Computed values

With rev-vdW-DF2, we obtain for the reaction O3* → O2* + O* on Ru(0001) precovered with 9.8 O per nm² (1.02 nm² cell) (remark: not checked against measurements; an adsorbed state may be short-lived; it may split as it lands) a surface reaction energy ΔE, each adsorbate in its own cell of -2.14 eV.
Calculations on hydrogen transfer from adsorbed Ta(NH$_{3}$)I$_{2}$ to the N-terminated ε-TaN(10$\bar{1}$1) surface to form adsorbed Ta(NH$_{2}$)I$_{2}$ with RPBE//rev-vdW-DF2 (remark: this method puts whole depositions too far uphill) yield a surface reaction energy ΔE, each adsorbate in its own cell of -1.02 eV.
Calculations on the reaction Ti(CH3NCH2)(N(CH3)2)* → Ti(N(CH3)2)* + CH3NCH2* on Si-terminated C54-TiSi2(111) with r2SCAN+rVV10//rev-vdW-DF2 (remark: this method puts whole depositions too far uphill) yield a surface reaction energy ΔE, each adsorbate in its own cell of -0.30 eV.
With r2SCAN+rVV10, we obtain for the reaction O-H* + Ru(EtCp)2 → O-Ru(EtCp)* + EtCpH (Ru(EtCp)2 = bis(ethylcyclopentadienyl)ruthenium) at a full inhibitor layer of benzoic acid (bound by PhCOOH + OH* → C7H5O2* + H2O; 0.7 per nm²) on SiOCH, modeled as methylated amorphous SiO$_{2}$ with 2.8 Si-CH$_{3}$ and 1.4 OH per nm² (A = 1.45 nm² per cell) (remark: not checked against measurements; one patch of a glass that a learned potential made; the slab may have a lower form) a ΔE, separated reactants → adsorbed products of 1.00 eV.
Calculations on the reaction AlHF2* → AlHF* + F* on W(110) with optB88-vdW//rev-vdW-DF2 (remark: this method puts whole depositions too far uphill) yield a surface reaction energy ΔE, each adsorbate in its own cell of 0.39 eV.
Calculations on the reaction [C4H9S]* + HfCl4 → Cl* + [C4H9S]HfCl3 at a full inhibitor layer of butanethiol (bound by BuSH + OH* → C4H9S* + H2O; 5.6 per nm²), less one molecule per cell, on Cu$_{2}$O(100) model of the Cu native oxide, with 5.6 bridging OH sites per nm² (A = 1.43 nm² per cell) with rev-vdW-DF2//r2SCAN+rVV10 (remark: not checked against measurements) yield a reaction energy between isolated reactants and isolated products of 1.27 eV.
With rev-vdW-DF2, we obtain for cyclo[CCHCH(O)CHCH]* + O* → cyclo[CCCH(O)CHCH]* + OH* on Mo(321) (remark: not checked against measurements) a surface reaction energy ΔE, each adsorbate in its own cell of -0.02 eV.
Calculations on the reaction Mo(CO)5* + H2 → Mo(CO)4(H2)* + CO on TiN(111), with a full layer of O in the places of the next N, and H on one O in three, carrying the product of Mo(CO)6 → Mo(CO)5* + CO (A = 0.93 nm² per cell) with r2SCAN+rVV10 (remark: not checked against measurements; the precursor's own reaction is doubtful) yield a ΔE, separated reactants → adsorbed products of 0.76 eV, a reaction energy between isolated reactants and isolated products of 1.06 eV and an energy of desorption of the volatile product of 0.30 eV.
Calculations on the reaction Al(N(CH3)2)2(Cp)* → Al(N(CH3)2)(Cp)* + N(CH3)2* on Al-terminated θ-CuAl2(001) with optB88-vdW//rev-vdW-DF2 (remark: this method puts whole depositions too far uphill) yield a surface reaction energy ΔE, each adsorbate in its own cell of -0.01 eV.
Calculations on the reaction O-H* + O-BCl2* → (O)2BCl* + HCl (later ligand exchange; following O-H* + BCl3 → O-BCl2* + HCl; the grafted B is bonded to one O of the surface) on hydroxylated α-Al$_{2}$O$_{3}$(0001) with 15.3 bridging OH/nm² (A = 1.37 nm² per surface cell) with ωB97M-V//r2SCAN+rVV10 (remark: not checked against measurements) yield a reaction energy to the separated products of 0.19 eV, a ΔE$_{r}$ to the adsorbed product state, prior to desorption of -0.33 eV and an energy required to desorb the gaseous product of 0.52 eV.
Calculations on MoOI* → MoI* + O* on the Si-terminated tetragonal MoSi$_{2}$(112) surface with r2SCAN+rVV10//rev-vdW-DF2 (remark: this method puts whole depositions too far uphill) yield a surface reaction energy ΔE, each adsorbate in its own cell of 0.02 eV.
With optB88-vdW//rev-vdW-DF2, we obtain for the surface step SiCl$_{3}$CH$_{3}$(ads) → SiCl$_{2}$CH$_{3}$(ads) + Cl(ads) on CsCl-structured RuSi(110) with mixed Ru/Si termination (remark: not checked against measurements) a surface reaction energy ΔE, each adsorbate in its own cell of -0.75 eV.
Calculations on the etch step (*Ge)SiF3 → *GeF + SiF2(g) (SiF2 leaving; once the site has reacted with 2 F2) on Si0.5Ge0.5(100)-(2×1), with one F on each dimer atom (at a site where one Si atom starts bonded to F at 1.56, F at 1.59, F at 1.59, Ge at 2.36 Å, 1.22 nm² cell) with RPBE//r2SCAN+rVV10 (remark: r2SCAN+rVV10 missed its lab check on desorption; one random arrangement of the alloy; other bonds change too) yield a reaction energy to the separated products of 2.10 eV.
With r2SCAN+rVV10//rev-vdW-DF2, we obtain for the loss of one H atom from adsorbed CH$_{3}$N(CH)CH$_{2}$ to the Al/Ir-terminated IrAl(110) surface, leaving CH$_{3}$N(CH)CH* and H* (remark: not checked against measurements) a surface reaction energy ΔE, each adsorbate in its own cell of -0.33 eV.
Calculations on bond scission in CHOH* to give CH* and OH* on ZrSi$_{2}$(021) with Si termination (axis convention c < a < b) with rev-vdW-DF2 (remark: not checked against measurements) yield a surface reaction energy ΔE, each adsorbate in its own cell of -2.05 eV.
With HSE06-D3(BJ)//r2SCAN+rVV10, we obtain for the reaction O-H* + GaEt3 → O-GaEt2* + C2H6 (first ligand exchange) on hydroxylated monoclinic-phase HfO$_{2}$ ($\bar{1}$11), OH site density 2.3 per nm² terminal plus 2.3 per nm² bridging (A = 1.31 nm² per surface cell) (remark: not checked against measurements; other bonds change too) an energy of the separated products relative to the separated reactants of -2.52 eV and an E$_{rxn}$ with the gaseous product still adsorbed, relative to the separated reactants of -1.84 eV.
With r2SCAN+rVV10//rev-vdW-DF2, we obtain for the reaction CH4* → CH3* + H* on Rh(111) precovered with 7.9 CH3 per nm² (1.01 nm² cell) (remark: not checked against measurements; the layer rearranges into a higher form than its reference, and a lower one may exist; the search may have missed a lower arrangement of the layer; the slab's lower magnetic state isn't used) a surface reaction energy ΔE, each adsorbate in its own cell of 1.16 eV.
Calculations on the reaction Si-O + NH3 → Si-NH2 + H-O of one molecule with one Si-O bond in amorphous Si$_{4}$O$_{5}$N$_{2}$ network (one representative site, d(Si–O) = 1.61 Å, ∠Si–O–Si = 131°, attacked Si bound to 3 O + 1 N, leaving O to 2 Si) with r2SCAN on r2SCAN+rVV10 geometries (remark: the same calculation in r2SCAN+rVV10 missed its lab check on reaction energies; a learned potential made the glass; the attacked bond doesn't fully break) yield a ΔE$_{rxn}$ (vs. free molecule + empty glass, negative = favourable) of 1.93 eV.
With r2SCAN+rVV10, we obtain for the reaction NH2* + tBuCOOH → O2CtBu* + NH3 (tBuCOOH = pivalic acid) on amorphous Si$_{3}$N$_{4}$ with surface densities of 4.3 NH$_{2}$ and 4.3 NH per nm² (A = 1.16 nm² per cell) (remark: not checked against measurements; its edge-sharing tetrahedra may be unusually reactive; one patch of a glass that a learned potential made; the slab has a lower form) a ΔE, separated reactants → adsorbed products of -1.08 eV, a reaction energy between isolated reactants and isolated products of -0.66 eV, an energy of the separated products relative to the separated reactants, with surface annealing of -0.81 eV and an energy of desorption of the volatile product of 0.42 eV.
Calculations on the reaction TiCpCl3* + AlH2* → TiCpCl2* + AlH2Cl* on Al-terminated γ-TiAl(110) with r2SCAN+rVV10//rev-vdW-DF2 (remark: this method puts whole depositions too far uphill; the energy of spin polarization is rev-vdW-DF2's; a bond is so stretched that an adsorbate may be little more than its pieces; the slab's lower magnetic state isn't used) yield a surface reaction energy ΔE, each adsorbate in its own cell of -1.45 eV.
Calculations on adsorbed MoCl$_{5}$ + adsorbed Si → adsorbed MoCl$_{4}$ + adsorbed SiCl on Si-terminated Mo$_{3}$Si(110) with r2SCAN+rVV10//rev-vdW-DF2 (remark: this method puts whole depositions too far uphill) yield a surface reaction energy ΔE, each adsorbate in its own cell of -0.14 eV.
Calculations on the reaction [C2H3O2]* + MoO2Cl2 → Cl* + [C2H3O2]MoO2Cl at a full inhibitor layer of acetic acid (bound by AcOH + OH* → C2H3O2* + H2O; 3.4 per nm²), less one molecule per cell, on amorphous WO$_{3}$ with 4.1 × 10¹⁴ OH/cm² (model of W native oxide) (A = 1.46 nm² per cell) with ωB97M-V//r2SCAN+rVV10 (remark: not checked against measurements; one patch of a glass that a learned potential made) yield a ΔE, separated reactants → adsorbed products of -0.82 eV and a reaction energy between isolated reactants and isolated products of 0.02 eV.
With RPBE//rev-vdW-DF2, we obtain for the reaction Ir(C2H4)(Cp)* → Ir(Cp)* + C2H4* on Ir(111) (remark: this method puts whole depositions too far uphill) a surface reaction energy ΔE, each adsorbate in its own cell of -0.80 eV.
With r2SCAN on r2SCAN+rVV10 geometries, we obtain for the reaction Hf-N + HF → Hf-F + H-N of one molecule with one Hf-N bond in amorphous Hf$_{2}$Si$_{2}$O$_{5}$N$_{2}$ network (one selected typical bond of 2 Å, first shell of 5 O + 1 N around the attacked Hf and 2 Si + 1 Hf around the departing N, where the angles to the bond are 100° and 139°) (remark: the same calculation in r2SCAN+rVV10 missed its lab check on reaction energies; a learned potential made the glass; other bonds change too; the search is unsure in glasses with a metal; the molecule splits at another bond first; the attacked bond doesn't fully break) a ΔE$_{rxn}$ (vs. free molecule + empty glass, negative = favourable) of -0.48 eV.